| Formula | Space group | Theory | Result |
|---|---|---|---|
| BaCaSiO4 | P21/m | r2SCAN | electron effective mass along [010] 0.49 mₑ; conduction-band effective mass at 2° from the c axis 0.66 mₑ; electron eff. mass (2° off the (100) normal) 0.74 mₑ |
| Pd4Ca3Ge4 | Immm | r2SCAN | ε′(633 nm) -7.4; imaginary part of the dielectric constant at a wavelength of 633 nm 9.7 |
| Ga2TeSe2 | Cc | r2SCAN+rVV10 | shear modulus G 22.6 GPa; Young's modulus (Y) 55.6 GPa; Poisson's ratio ν 0.23; mass density 5.23 g/cm³; bulk modulus 33.0 GPa; Ranganathan–Ostoja-Starzewski anisotropy index 0.67 |
| Pa5Sr5O18 | P-1 | r2SCAN | ΔEf -3.6 eV atom⁻¹ |
| NiSc2SnO6 | R3 | r2SCAN+U | magnitude of ms(Ni) with SOC 1.71 μ_B |
| GaRu5Sc4 | P4/mmm | r2SCAN | number of electrons in occupied 3d states per Sc atom 1.8; occupied Sc 3d band center relative to the Fermi level -1.84 eV; number of electrons in occupied 4d states per Ru atom 7.5; occupied Ru 4d band center relative to the Fermi level -1.74 eV; number of electrons in occupied 4s states per Ga atom 1.1; occupied Ga 4s band center relative to the Fermi level -7.03 eV |
| Mo3N2Cl11 | Pca21 | r2SCAN+U+rVV10 | average net Bader charge per Mo atom 2.22 e; average net Bader charge per N atom -0.86 e; average net Bader charge per Cl atom -0.45 e |
| Au2AgY | Fm-3m | r2SCAN | average net Bader charge per Y atom 1.84 e; average net Bader charge per Ag atom -0.05 e; average net Bader charge per Au atom -0.89 e |
| AuAgPd6 | C2/m | r2SCAN | 11 component of the elastic stiffness tensor in Voigt notation 236 GPa; 12 component of the elastic stiffness tensor in Voigt notation 150 GPa; 13 component of the elastic stiffness tensor in Voigt notation 120 GPa; 22 component of the elastic stiffness tensor in Voigt notation 198 GPa; 23 component of the elastic stiffness tensor in Voigt notation 154 GPa; 33 component of the elastic stiffness tensor in Voigt notation 230 GPa |
| Al8Mn4Dy | I4/mmm | r2SCAN | number of electrons in occupied 5d states per Dy atom 2.4; occupied Dy 5d band center relative to the Fermi level -2.51 eV; number of electrons in occupied 3d states per Mn atom 5.9; occupied Mn 3d band center relative to the Fermi level -2.39 eV; number of electrons in occupied 3p states per Al atom 2.3; occupied Al 3p band center relative to the Fermi level -3.64 eV |
| Ga5Ba2Ge3 | P-4m2 | r2SCAN | ΔEf -0.4 eV atom⁻¹ |
| Na3PtSc3O8 | R-3m | r2SCAN | Vzz at the Na nucleus -0.84 ×10²¹ V/m²; asymmetry parameter η of the Na EFG tensor 0.36; absolute value of the nuclear quadrupole coupling constant of sodium 2.12 MHz; Na NQR frequency ν_NQR (highest line) 1.08 MHz; Vzz at the Sc nucleus 3.41 ×10²¹ V/m²; asymmetry parameter η of the Sc EFG tensor 0.15 |
| magnesium sulfide | R3m | HSE06 | calculated electronic band gap 4.5 eV |
| C13H11ClF2N2O3 | P-1 | r2SCAN+rVV10 | electron density-of-states effective mass 7.0 mₑ; Nc at room temperature 4.6e+20 per cm³; energy difference between the first and second conduction bands 0.37 eV; hole effective mass 9.4 mₑ; density-of-states mass md* for holes 9.0 mₑ; hole effective density of states (Nv) at room temperature 6.8e+20 per cm³ |
| Ru4Zr5Hf | P4/mmm | r2SCAN | ε2^inter(0.5 eV) 82; ε2^inter(0.75 eV) 47; ε2^inter(1 eV) 38; ε2^inter(1.25 eV) 33; ε2^inter(1.5 eV) 27; ε2^inter(2 eV) 26 |
| GaVNb6 | Pm-3 | r2SCAN with spin–orbit coupling | vanadium orbital moment m_orb for S ∥ a -0.039 μ_B |